Crystal	Space group	System	Theory	Result
NdRh3C	Pm-3m	-	revPBE	volume per atom 15.3 Å^3/atom
Pt2Mo-type VNi2	#71	-	r²SCAN	longest Ni–neighbour distance in the first coordination sphere 2.535 Å
MgZnO2	#166	+2% biaxial strain in the (0001) plane, other dimensions held	rigid-ion Morse (force field)	total energy per atom referenced to zero strain 9.446 meV atom⁻¹; avg. in-plane stress (+ = tension) 7.768 GPa
Fe13Mn3	#123	-	MEAM (force field)	frequency of the lowest Γ-point optical mode (negative values denote imaginary frequencies) 103.0 cm⁻¹
MoAsBr	#187	-	rVV10	single-crystal elastic constant C33 52.60 GPa; single-crystal elastic constant C44 13.43 GPa
SnSi4C5	#156	+1.5% biaxial strain in the (11-20) plane	PBE	perpendicular strain ε⊥ along the (11-20) normal -0.489 %
stannite-type CuZn2GaS4	-	+2% uniaxial strain along [001]	PBE+D3(BJ)	direction-averaged hole mass mh (harmonic mean) 0.434 m0
4H-CdTe	-	-	PBEsol	frequency of the lowest Γ-point optical mode (negative values denote imaginary frequencies) 23.66 cm⁻¹